When Pt<sub>3</sub>CuAl<sub>8</sub> (space group P4/mmm, No. 123) is calculated with r2SCAN, the heat of formation is -0.78 eV/atom.
We ran PBE on ZrCu (space group Pm-3m) (wavelength: 633, thickness: 10) and found that its minimum principal-axis plasma energy ħω_p,min is 4.91 eV, its energy E<sub>pl</sub> of the lowest-lying plasmon is 13.02 eV, its reflectance (633 nm) is 59 %, its localised surface plasmon Q factor (−ε<sub>1</sub>/ε<sub>2</sub>) for 633 nm light is 0.44, its L* value is 78 and its a* (redness/greenness) is 1.